DFT results

compound & system & functional & C-H distance at the transition state (a bond that the reaction forms) [Å] & Si-C distance at the transition state (a bond that the reaction breaks) [Å] & Si-H distance at the transition state (a bond that the reaction breaks) [Å] & lower bound on the transition state's imaginary frequency [cm-1] \\
\hline
Si(110) surface with all other surface sites capped by H & reaction CH3* + H* → CH4(g) (recombinative desorption) at two top atoms that surface each other across a trough (Si-CH3 and Si-H), in-plane supercell area 1.25 nm² & r2SCAN+rVV10 & 1.28 & 2.17 & 2.14 & 1045 \\